First-principles data

CaAu2Si2 (space group I4/mmm), (100) surface, 12.9 Å film / DFT (PBEsol) / calculated band gap: 0.00 eV
Ga5N2As2Sb (space group R3m, rhombohedral), As-site Ge (Ge_As) (site 1 of 2), 1 of 8 replaced / PET-OMat-S (machine-learned potential) / substitution energy: 0.85 eV
ZrSn3S5BrTe2 (space group Cm, monoclinic), close dopant pair / hybrid DFT (HSE06) / density of states within about 0.4 eV of the Fermi level: 0.211 states/eV per atom
ordered Hf0.5Zr0.5AuGe2 (space group P4mm, tetragonal), neutral Zr vacancy (V_Zr), 32-atom supercell / DFT (r2SCAN) / density of states within about 0.4 eV of the Fermi level: 0.414 states/eV per atom
LaAuSb (space group P63/mmc, hexagonal), Sb-site As (As_Sb), 1 of 12 replaced / DFT (r2SCAN) / lattice constant a: 4.672 Å / lattice constant c: 17.08 Å / mean distance from the doped site to its 3 nearest neighbours: 2.755 Å / change in volume per atom: -0.909 %
chalcopyrite-type zinc tin antimonide, Sn-site Nb (Nb_Sn), 1 of 8 replaced / MACE-MPA-0 (machine-learned potential) / substitution energy: 1.51 eV
YRh2B2C(100) surface (space group I4/mmm, tetragonal), 7.5 Å thick film / hybrid DFT (HSE06) / density of states within about 0.2 eV of the Fermi level: 0.208 states/eV per atom
Sc3Rh2Ag (space group P4/mmm, tetragonal), neutral Rh vacancy (V_Rh), 24-atom host supercell, chemical potentials taken from the elemental phases / hybrid DFT (HSE06) (remark: doubtful: it includes the strain energy of another functional's geometry) / defect formation energy: 3.08 eV
LaTi2Ga4 (space group I4/mmm, tetragonal) / DFT (PBEsol) / elastic constant C33: 149.7 GPa / elastic constant C44: 6.73 GPa / Poisson's ratio (Hill average): 0.369
Pd2Au5Ag (space group Pbam, orthorhombic), Ag-site Cu (Cu_Ag), 1 of 4 replaced / DFT (r2SCAN) / density of states within about 0.4 eV of the Fermi level: 0.321 states/eV per atom
L12 CrPt3 (space group Pm-3m, cubic), Cr-site Ir (Ir_Cr), 1 of 8 replaced / DFT (PBEsol) (remark: doubtful) / density of states within about 0.4 eV of the Fermi level: 1.178 states/eV per atom / spin polarisation near the Fermi level: 43.37 % / net spin moment of the cell: 16.97 μB / largest spin moment on one atom: 2.731 μB
K3NbSe2Te2(110) surface (space group Fmm2, orthorhombic), 12.1 Å thick film / r²SCAN+D3(BJ) / electron affinity: 3.71 eV
TaMo2 (space group P4/mmm), (110) surface, 9.0 Å film / DFT (LDA) (remark: doubtful: it includes the strain energy of another functional's geometry) / surface energy: 3.16 J/m²
TaW3Mo4 (space group Immm), (010) surface, 8.9 Å film / DFT (r2SCAN) / density of states within about 0.2 eV of the Fermi level: 0.682 states/eV per atom
Sc5Bi4Te(100) surface (space group I4/m, tetragonal), 9.3 Å thick film / r²SCAN+SOC (remark: doubtful: it includes the strain energy of another functional's geometry) / surface energy: 0.69 J/m²
Fe3CoNi12 (space group P4/mmm, tetragonal) / MACE-MPA-0 (machine-learned potential) / shear modulus (Hill average): 104.2 GPa / Young's modulus (Hill average): 268.8 GPa / elastic constant C11: 307.8 GPa / elastic constant C12: 166.1 GPa / elastic constant C13: 165.8 GPa / elastic constant C33: 307.8 GPa